DFT results

A Si atom (bonded to 3 H and N, and to 2 O of the surface) of intact adsorbed trisilylamine on hydroxylated monoclinic ZrO2(-111) surface (4.5 bridging OH/nm²) (surface coverage 0.75 nm⁻²) was studied in PBEsol ΔSCF on r2SCAN+rVV10 geometries (remark: its lab check passed, but had no case like this), where its core-level Si 2p3/2 binding energy (from the vacuum level of the adsorbate-free surface, calibrated to one measured line) equals 105.44 eV.
Within rev-vdW-DF2 on r2SCAN+rVV10 geometries, the reaction Hf-O + H2S → Hf-SH + H-O of one molecule with one Hf-O bond in amorphous HfSiO4 (at one 1.97 Å bond picked for a low product, with the attacked Hf bonded to 6 O, and the leaving O to 2 Hf at an angle of 107° to the bond) (remark: the same calculation in r2SCAN+rVV10 missed its lab check on reaction energies; a learned potential made the glass; other bonds change too; the search is unsure in glasses with a metal; the attacked bond doesn't fully break) is found to have a reaction energy (from the free gas and the empty glass, negative if favourable) of -0.87 eV.
Within r2SCAN+rVV10//rev-vdW-DF2, the reaction Al(CH3)3* → Al(CH3)2* + CH3* on Al-terminated γ-TiAl(110) precovered with 17.5 F per nm² (1.37 nm² cell) (remark: the same calculation in rev-vdW-DF2 missed its lab check on clean surfaces' barriers; the layer has a lower arrangement that the search missed; the barrier may be too high, as the path starts above the reactants' lowest state; the surface itself rearranges; the search may have missed a lower arrangement of the layer; may include a further rebuilding of the surface; any barrier to entering the layer is left out; the slab's lower magnetic state isn't used) is found to have an energy of the transition state relative to the gas-phase reactant of -0.30 eV.
A surface As atom (bonded to H and 3 In; 0.4 Å below the adsorbate-free surface's top heavy atom) beside the adsorbed product of the step H2 → H* + H* (H2 dissociates at a bond to H) on bare InAs(110) surface (surface coverage 0.64 nm⁻²) was studied in HSE06 ΔSCF on r2SCAN+rVV10 geometries (remark: its lab check passed, but had no case like this; the product may have lower forms), where its core-level As 3d5/2 binding-energy shift (relative to the substrate's own line) equals 0.65 eV.
Within DD-r2SCAN, a pair made of a substitutional P impurity at the C site and a substitutional Sc impurity at the Si site (P(C)–Sc(Si)) in 4H-CSi (lowest-energy configuration for each charge state) (remark: not checked against measurements) is found to have a relaxation volume (charge 0) of 20.3 Å³, a slope of the formation energy with tensile biaxial strain in the (001) plane (charge 0) of -699 meV/% and a slope of the formation energy with tensile strain under uniaxial stress along [100] (charge 0) of -279 meV/%.
Within RPBE on r2SCAN geometries, a substitutional Sb impurity at the Nb site (Sb(Nb)) in hexagonal NbSi2 (P6222, hexagonal) (element-rich limits at μ_i = μ_i(pure element) or where a vacancy formation energy reaches zero, other compounds neglected) (remark: not checked against measurements) is found to have a solution energy (Nb-rich, Sb from bulk Sb) of 5.59 eV and a solution energy (Si-rich, Sb from bulk Sb) of 4.02 eV.
Within RPBE on r2SCAN+rVV10 geometries, the short-circuited Ir/o-Hf0.5Zr0.5O2/Ir heterostructure (polar Pca2_1 phase, all layers (111)-oriented) (6 cation planes thick, ordered alloy, fcc Ir strained to fit the film, abrupt single-domain model, polarization counted from cubic fluorite, with 1/2 H added for each outermost cation at its top interface, polarized toward the top interface) (remark: not checked against measurements; includes any change in the interface's reconstruction) is found to have an energy change from the stoichiometric interface (relative to H2 at 0 K, uncorrected) of -0.15 eV per H added.
A pair made of a substitutional Si impurity at the In site and a vacant P site (Si(In)–Va(P)) in zinc-blende InP (F-43m, cubic) (charge +1, spin 1/2, about Cs symmetry, nucleus: In with 4 P at 2.54 to 2.61 Å, 4.03 Å from the atom with the most spin, mean of 2 alike) was studied in PBEsol on HSE06 geometries (remark: the isotropic part lacks core polarization), where its isotropic ¹¹⁵In hyperfine coupling a equals 192 MHz and its axial ¹¹⁵In hyperfine coupling b (A∥ = a + 2b) equals 13.3 MHz.
The ligand transfer F* + Sn(acac)2 → acac* + SnF(acac), which hands acac to a top Hf atom (originally bonded to 6 F) on HfF4(100) facet (1.52 nm² supercell) was studied in HSE06-D3(BJ)//r2SCAN+rVV10 (remark: not checked against measurements), where its adsorption energy before reaction (negative if bound) equals -1.92 eV, its reaction energy (from the separated reactants to the separated products) equals -1.38 eV, its reaction energy (from the separated reactants to the adsorbed products, before desorption) equals -1.62 eV, its desorption energy of the gaseous product equals 0.24 eV and its reaction energy (from the separated reactants to the separated products, in the surface's lowest form found) equals -1.46 eV.
Within ωB97X-D3(BJ), the complex between the products NbH4Cl and HCl of the gas-phase NbH3Cl2 + H2 protolysis (spin singlet) is found to have a Nb-Cl distance (bond that the reaction breaks) of 2.61 Å, a Nb-Cl Mayer bond order (bond that the reaction breaks) of 0.39, a H-H distance (bond that the reaction breaks) of 2.62 Å, a H-H Mayer bond order (bond that the reaction breaks) of 0.00, a Nb-H distance (bond that the reaction forms) of 1.75 Å and a Nb-H Mayer bond order (bond that the reaction forms) of 0.97.
Within r2SCAN on r2SCAN+rVV10 geometries, the reaction Si-O + CH3OH → Si-OCH3 + H-O of one molecule with one Si-O bond in Zn2SiO4 (amorphous) (at a 1.66 Å scissile bond chosen as representative, where the attacked silicon has 4 O ligands and the leaving oxygen binds 2 Si and 1 Zn at 120° and 121° to the bond) (remark: the same calculation in r2SCAN+rVV10 missed its lab check on reaction energies; a learned potential made the glass; other bonds change too; the search is unsure in glasses with a metal; includes a lasting rearrangement of the glass) is found to have a reaction energy (from the free gas and the empty glass, negative if favourable) of 2.77 eV.
Within r²SCAN, an ordered alloy with Li on 1 of 16 Ru sites in Ru (P63/mmc) (neutral Ru15Li cell of symmetry P-6m2, in tension along [0001], other stresses relaxed) (remark: run without spin, though a magnetic state lies lower at the highest stress) is found to have a transverse strain (perpendicular to the load and to [2-1-10], at 15% tensile strain) of -2.8 %, a transverse strain (perpendicular to the load and to [2-1-10], at 17.5% tensile strain) of -3.1 % and a transverse strain (perpendicular to the load and to [2-1-10], at 20% tensile strain) of -3.6 %.